Simulation summary

formula & space group & case & functional & remark & result \\
\hline
RhNiAl$_2$ & #225 & (1 1 0) slab, thickness t = 12.4 Å & HSE03+SOC & doubtful: it includes the strain energy of another functional's geometry & surface energy 1.6 J/m² \\
Ga$_6$PAs$_5$ & #8 & (0 1 0) slab, thickness t = 17.9 Å & HSE06@PBE & - & ionization potential 5.3 eV \\